Computed values

| Crystal | Method | Remark | per-path rate constant for hopping in the direction with the second-lowest barrier at 25 °C [s⁻¹] | per-path rate constant for hopping in the direction with the second-lowest barrier at 100 °C [s⁻¹] | per-path rate constant for hopping in the direction with the second-lowest barrier at 250 °C [s⁻¹] | per-path rate constant for hopping in the direction with the second-lowest barrier at 400 °C [s⁻¹] |
|---|---|---|---|---|---|---|
| isolated cobalt adatom on the (110) surface of copper subjected to 3% tensile biaxial strain | transition-state theory on PBEsol with r²SCAN+rVV10's prefactor | not checked against measurements; the adatom is metastable, as it's lower once it enters or rearranges the surface | 1e-14 | 2.1e-09 | 0.0025 | 5.7 |